Simulation summary

compound	system	functional	remark	result
clean Ru(0001) surface	C atom (in C4CrO4; bonded to O and Cr, and to Ru of the surface) of reacted Cr(CO)6 (split into C4CrO4 (on Ru) and 2 × CO (on Ru)), surface coverage 0.99 nm⁻²	r2SCAN ΔSCF on r2SCAN+rVV10 geometries	its lab check passed, but had no case like this; other products may be lower	C 1s core-electron binding energy (CEBE) from E$_F$ on a scale anchored to one measured line 285.04 eV
a free-standing (10-10) film of 6 cation layers cut from wurtzite (P63mc) AlN	3×2 cell, bare	one-shot HSE06 on r2SCAN+rVV10 orbitals and geometries	not checked against measurements	γ$_{surf}$ (mean of both faces) 2.36 J/m²; energy relative to bulk wurtzite (P63mc) 378.9 meV per cation
BH$_2$OH* → BHOH* + H* on Mo(111)	-	optB88-vdW//rev-vdW-DF2	the same calculation in rev-vdW-DF2 missed its lab check	E$_a$ from the adsorbed reactant 0.15 eV; transition-state energy referenced to the vapor-phase reactant -1.60 eV
GaN (wurtzite), Sc content 33.3% of all cation sites, adjacent basal planes filled in turn by Sc	zero stress, Ga$_{32}$Sc$_{16}$N$_{48}$ supercell, homogeneous polarization switching via the layered hexagonal phase	DFT-PBEsol	the same calculation in r2SCAN+rVV10 missed its lab check; real films switch at far lower fields	intrinsic coercive field for forward switching, from the steepest slope of the energy path 25.8 MV/cm; E$_c$,int from the path's maximum slope, backward direction 23.5 MV/cm